Simulation summary

According to r2SCAN+rVV10, the AgCuHgSnTe4 (1 1 2) surface [No. 82] has a surface energy of 0.44 J/m².
According to r2SCAN, the Ag2TaNbO6 (2 0 1) surface [No. 123] has a surface energy of 1.02 J/m².
According to r2SCAN, the (010) surface of Sc3Co [Cmcm] (no spin) has a surface energy of 1.00 J/m².
At the r2SCAN+rVV10 level, the Sb2OF8 (1 1 -1) surface [No. 13] shows a surface energy of 0.19 J/m².
According to r2SCAN, the spinel Cu2GeO4 (1 1 2) surface [No. 141] has a surface energy of 1.22 J/m².
At the r2SCAN+rVV10 level, the Hf6Zr3N (0 0 1) surface [No. 36] shows a surface energy of 2.25 J/m².
At the r2SCAN+rVV10 level, the (11-22) surface of Sc5Ge3 [P63/mcm] shows a surface energy of 1.63 J/m².
At the r2SCAN+rVV10 level, the MgCdSeS (11-20) surface [No. 156] shows a surface energy of 0.53 J/m².
According to r2SCAN, the Hf5Ga3 (0001) surface [No. 193] has a surface energy of 1.94 J/m².
At the r2SCAN+rVV10 level, the InSb15Br48 (1 1 -1) surface [No. 8] shows a surface energy of 0.17 J/m².
According to r2SCAN, the Rb2Zn5As4 (1 1 1) surface [No. 63] has a surface energy of 0.44 J/m².
According to r2SCAN, the (31-2) surface of LiTi4N5 [C2/m] has a surface energy of 1.34 J/m².
At the r2SCAN level, the Ca3Ga2O6 (0 0 1) surface [No. 139] shows a surface energy of 1.02 J/m².
According to r2SCAN+U+rVV10, the (021) surface of La4SnO8 [C2/m] has a surface energy of 0.96 J/m².
According to r2SCAN+rVV10, the AgCuZnSnTe4 (1 0 1) surface [No. 82] has a surface energy of 0.45 J/m².
At the r2SCAN+rVV10 level, the (11-20) surface of Cs4BaI6 [R-3c] shows a surface energy of 0.15 J/m².
According to r2SCAN+rVV10, the PbTb2Te4 (0 0 1) surface [No. 10] (remark: may be polar) has a surface energy of 0.68 J/m².
According to r2SCAN, the Sr2TmBiO6 (1 1 1) surface [No. 14] has a surface energy of 1.27 J/m².
According to r2SCAN, the Bi15Sc16TaS48 (0001) surface [No. 146] has a surface energy of 0.48 J/m².
At the r2SCAN level, the B2 TiRu (1 1 0) surface [No. 221] shows a surface energy of 2.81 J/m².
According to r2SCAN, the (11-1) surface of LaMoO4 [C2/c] has a surface energy of 0.86 J/m².
At the r2SCAN+rVV10 level, the (041) surface of In15AlSb16 [Cm] shows a surface energy of 0.49 J/m².
At the r2SCAN level, the (310) surface of epsilon-Ti2N [P42/mnm] shows a surface energy of 2.61 J/m².
According to r2SCAN+rVV10, the La3ZrO (1 1 0) surface [No. 221] (remark: perhaps lowered by a distortion) has a surface energy of 1.21 J/m².
According to r2SCAN, the MgScGaO4 (10-14) surface [No. 160] has a surface energy of 1.53 J/m².
According to r2SCAN, the Ta6MnAl6 (11-20) surface [No. 166] has a surface energy of 2.30 J/m².
According to r2SCAN, the DyCu4Hg (1 1 0) surface [No. 216] has a surface energy of 1.57 J/m².
According to r2SCAN+rVV10, the Th5Ge4Se (1 0 5) surface [No. 71] has a surface energy of 1.09 J/m².
At the r2SCAN level, the Th2Zn17-type Sm2Fe15Al2 (0001) surface [No. 166] shows a surface energy of 1.91 J/m².
According to r2SCAN, the zircon-type GdVO4 (3 1 0) surface has a surface energy of 0.77 J/m².
At the r2SCAN level, the (100) surface of Sr4Sn3O10 [I4/mmm] shows a surface energy of 1.15 J/m².
At the r2SCAN level, the CePtSi (1 0 5) surface [No. 109] shows a surface energy of 1.33 J/m².